Calculated properties

formula; system; theory; remark; result
gas-phase DEA reaction SeI3 + e⁻ → SeI2 + I⁻; -; CCSD(T)//ωB97X-D3(BJ); not checked against measurements; thermochemical threshold energy at 0 K -2.72 eV
gaseous CoI(CO)3; name: tricarbonyliodocobalt; ωB97M-V//ωB97X-D3(BJ); "not checked against measurements; probably a little low, as the bonds to iodine come out too short"; anion vertical detachment energy 2.51 eV
the reaction BHCl2* → BCl2* + H* on Co(0001); -; rev-vdW-DF2; not checked against measurements; reaction energy (each species adsorbed separately) 0.15 eV
amorphous Ga2O3; "Ga atom (bonded to 5 O; 3.32 Å from the defect) at interstitial H (charge -1; as H on metal; nearest metals Ga at 1.5 Å, Ga at 3.0 Å, Ga at 3.1 Å, Ga at 3.1 Å and Ga at 3.2 Å)"; HSE06 on r2SCAN geometries; "such values missed their lab check; a learned potential made the glass; usually not the lowest form at this charge"; quadrupole coupling C_Q of ⁷¹Ga 14.8 MHz
low-density a-InGaZnO4 model with ρ = 5.53 g·cm⁻³; "Zn atom (bonded to 4 O; 2.01 Å from the defect) at an O vacancy (charge +2; the missing O was bonded to 2 Ga and 1 Zn; nearest metals Ga at 1.8 Å, Zn at 2.0 Å, Ga at 2.1 Å, Ga at 3.3 Å and Ga at 3.7 Å)"; LAK on r2SCAN geometries; "such values missed their lab check; a learned potential made the glass; the sign means little, as η is near 1"; quadrupole coupling C_Q of ⁶⁷Zn 20.5 MHz
an adlayer of atomic O on Al-terminated Al3Ti(110); 1.4 nm² cell; r2SCAN+rVV10//rev-vdW-DF2; "not checked against measurements; the surface itself rearranges; lies above a mixture of thinner and denser layers in rev-vdW-DF2; may be too high, as it was run without spin"; "mean formation energy per adsorbate (8.6 per nm², against O2(g)) -4.41 eV; mean formation energy per adsorbate (10.7 per nm², against O2(g)) -4.48 eV"
free-standing Hf0.5Zr0.5O2 slab (parent phase: monoclinic P21/c, orientation: (010), cation layers: 12); Hf and Zr in alternate planes, bare; r2SCAN+rVV10; not checked against measurements; "effective coordination number in cation layer 1 (counted from the face with the higher vacuum level) 5.2; effective coordination number in cation layer 2 (counted from the face with the higher vacuum level) 6.5; effective coordination number in cation layer 3 (counted from the face with the higher vacuum level) 6.6; effective coordination number in cation layer 4 (counted from the face with the higher vacuum level) 6.8; effective coordination number in cation layer 5 (counted from the face with the higher vacuum level) 6.7; effective coordination number in cation layer 6 (counted from the face with the higher vacuum level) 6.7"
gas-phase oxygen transfer Ir(acac)(CO)2 + N2O → IrO(acac)(CO)2 + N2; acac: acetylacetonate; PW6B95-D3(BJ)//ωB97X-D3(BJ); the same calculation in ωB97M-V missed its lab check on transition metals' reaction enthalpies; reaction enthalpy at 298 K 39.9 kJ/mol
low-k organosilicate glass (SiCOH) with a 1:3 CH3:Si ratio (Si30C10O55H30 supercell); one Ne atom, at one cell's bottleneck, in a ring of 13 Si and 13 O atoms, centred 1.55 Å from the nearest atom of the undisturbed glass, closest contact Ne to H 2.25 Å; r2SCAN+rVV10; "not checked against measurements; the glass is a bond-switching model"; "barrier to permeation (highest point of the easiest path through the glass, relative to the free gas) 0.16 eV; barrier to diffusion (highest point of the easiest path through the glass, relative to the lowest site) 0.31 eV; zero-point correction to the barrier to permeation 0.02 eV"
Al; migration of the Ta_{Al}–Va_{Al} pair, path: the lowest for long-range travel; PBEsol; -; migration barrier 2.14 eV
H interstitial near the Al2O3/Al0.25Ga0.75N(0001) interface; 4.6 Å into the Al0.25Ga0.75N from interface 1, the Ga face, (0001), of Al0.25Ga0.75N against Al2O3, bonded to 1 N at charge +1, bonded to 1 Al + 2 Ga at charge -1; TASK; "one site in one model; its depth differs with its charge; the same calculation in HSE06 missed its lab check"; transition level above valence band of Al0.25Ga0.75N (+1/-1) 2.48 eV
HfO2/SiO2 bilayer on (001)-oriented Si0.75Ge0.25 epitaxially strained to the Si lattice; "O atom (bonded to 2 Si at 1.61 to 1.68 Å with an angle of 139°; 1.6 Å from the defect's centre; 0.2 Å into the Si0.75Ge0.25 from the Si0.75Ge0.25/SiO2 interface at the channel's upper face) at a Si dangling bond (backed by one Ge, one O and one Si) (charge +1; 0.9 Å into the Si0.75Ge0.25 from the Si0.75Ge0.25/SiO2 interface at the channel's upper face) in a stack"; HSE06 ΔSCF; "atoms' shifts narrowly missed their lab check; one small model of the interface; the alloy is an ordered stand-in"; core-level O 1s binding-energy shift (relative to the same atom without the defect) 0.66 eV